DFT results

MgZnCdBeSe4 (space group I-4)
functional: GLLB-SC
computed smallest direct gap: 3.237 eV

AuBa2N (space group R-3m, no. 166)
functional: HSE06
remark: doubtful
mean electron effective mass: 0.27 electron masses